Task: estimate the PBEsol result for polar orthorhombic (Pca21) Hf0.5Zr0.5O2 with Ga on 6.25% of the cation sites and Ta on 6.25% of the cation sites (fully relaxed, single Hf14Zr14Ga2Ta2O64 SQS) (remark: not checked against measurements).
Answer: cell parameter a 5.245 Å, unit-cell parameter b 5.007 Å and unit-cell edge c 5.040 Å

Q: What does r2SCAN+rVV10 give for layered hexagonal (held flat) GaN with Gd on 16.7% of the cation sites (clamped to the wurtzite phase's (0001) plane at +1% biaxial strain, one quasi-random Ga40Gd8N48 cell) (remark: not checked against measurements)?
A: The cell parameter a is 3.323 Å and the unit-cell edge c is 5.077 Å.